Computed values

## Nb_Al in the Ru(0001)/a-Al2O3/Ru(0001) stack, interface #1, 2.1 Å from the electrode's outermost atomic layer, first shell of 3 O and 2 Ru, 10.5×10¹³/cm²
PBEsol results
remark: one site in one model; only its sign was checked against measurements
ΔSBH for electrons (positive = increase in effective work function): -0.01 eV

## H_O in an amorphous HfO2/amorphous SiO2 stack between TiN(001) electrodes with 1.7 excess O per nm², at interface 2 (electrode/amorphous SiO2), 2.1 Å from the electrode's outer plane, bonded to 1 Si and 1 Ti, 8.6×10¹³ per cm²
PBEsol results
remark: one site in one model; only its sign was checked against measurements
ΔSBH for electrons (positive = increase in effective work function): -0.12 eV

## Sr on Al's site in a stack of amorphous Al2O3 between Mo(110) electrodes with 6.2 more O per nm², 2.4 Å from the outer electrode plane, interface 1, nearest neighbours 5 O, 8.9×10¹³ per cm²
HSE06 results
remark: one site in one model; only its sign was checked against measurements
ΔSBH for electrons (positive = increase in effective work function): 0.34 eV

## Mg_Hf in the Ru(0001)/a-HfO2/Ru(0001) stack, interface #1, 2.9 Å from the electrode's outermost atomic layer, first shell of 5 O and 3 Ru, 10.5×10¹³/cm²
HSE06 results
remark: one site in one model; includes a wider rearrangement of the stack; another form of the defect shifts it differently; run without spin; only its sign was checked against measurements
ΔSBH for electrons (positive = increase in effective work function): 0.58 eV